Calculations on the reaction CH3CH2CH2* → CH3CH2CH* + H* on Mo(110) with rev-vdW-DF2 (remark: this method missed its lab check) yield an energy barrier for the surface reaction from the adsorbed initial state of 0.58 eV.
Calculations on Ru(C2H5)Cl3* dissociation into RuCl3* and C2H5* on Ru(0001) with RPBE//rev-vdW-DF2 (remark: further bonds break past the saddle) yield an energy barrier for the surface reaction from the adsorbed initial state of 0.80 eV.